First-principles data

A neutral N self-interstitial in Ti8N3O (space group C2/m, no. 12) (36-atom supercell) was studied in LDA, where its density of states within about 0.4 eV of the Fermi energy equals 0.649 states/eV per atom.